Simulation summary

[Sb(C₂H₃O₂)₂(OH)(H₂O)] dissolved in water, seesaw, singlet, ligand bound by 2 carboxyl O; ligand, in any protonation state: acetate by B3LYP-D4/C-PCM with no outer waters -> shortest antimony–carboxyl oxygen bond length 2.104 angstrom, longest Sb–O(carboxyl) bond length 2.131 angstrom, Sb–OH bond length 1.995 angstrom, bond length R(Sb–OH₂) 2.569 angstrom